Calculations on PdCoSi2 [P4mm] with SevenNet-0 (machine-learned potential) (remark: doubtful: it relaxed to a cell whose proportions differ from the given one's by over 8%) yield a minimum optical phonon frequency ω_min at the Γ point (imaginary modes negative) of 32.22 cm^-1.
Calculations on zinc-blende AlP [F-43m] (+1.12% shear strain between [110] and [001]) with DFT (PBE) yield a minimum optical phonon frequency ω_min at the Γ point (imaginary modes negative) of 432.0 cm^-1.
Calculations on YNbO4 [No. 65] with LAK yield a minimum optical phonon frequency ω_min at the Γ point (imaginary modes negative) of -248.9 cm^-1.
With DFT (PBEsol), we obtain for rutile HfO2 a minimum optical phonon frequency ω_min at the Γ point (imaginary modes negative) of 96.41 cm^-1, an average high-frequency dielectric constant of 4.723, a long-wavelength refractive index n_∞ averaged over polarisation directions of 2.173 and a n_e − n_o of 0.134. In experiments on HfO2 (phase not stated), the electronic permittivity is 4 (from refractive index squared) and the refractive index is 1.95 (infrared).
Calculations on Cd2AsI [No. 160] with PBE+D3(BJ) yield a minimum optical phonon frequency ω_min at the Γ point (imaginary modes negative) of 28.56 cm^-1.
With MACE-MPA-0 (machine-learned potential), we obtain for NbVCSi [No. 123] a minimum optical phonon frequency ω_min at the Γ point (imaginary modes negative) of -78.60 cm^-1.
With PET-OMAD-S (machine-learned potential), we obtain for wurtzite CdSe [No. 186] (-1.2% biaxial strain in the (0001) plane) a minimum optical phonon frequency ω_min at the Γ point (imaginary modes negative) of 31.32 cm^-1.
Calculations on Nb2Mo2CP3 [No. 156] with PET-MAD-S 1.6 (machine-learned potential) yield a minimum optical phonon frequency ω_min at the Γ point (imaginary modes negative) of 110.0 cm^-1.